Computed values

Formula  System  Functional  Remark  E_B(In 3d) − ⟨E_B(In 3d, defect-free film)⟩ [eV]
amorphous InGaZnO4 (cooled at 3 K/ps)  In atom (neighbours O at 2.13, 2.24, 2.25, 2.33 and 2.35 Å; H at 1.85 Å; nearest metal Ga at 3.10 Å; 1.85 Å from the defect) at an O vacancy holding one H (charge +1; as H on metal; the missing O was bonded to 3 In; nearest metals In at 1.9 Å, In at 2.2 Å, In at 2.3 Å, Ga at 2.9 Å and Ga at 3.5 Å)  LAK ΔSCF on r2SCAN geometries  not checked against measurements; a learned potential made the glass; without the cell's charged background, about 0.2 eV higher per unit of positive charge  0.31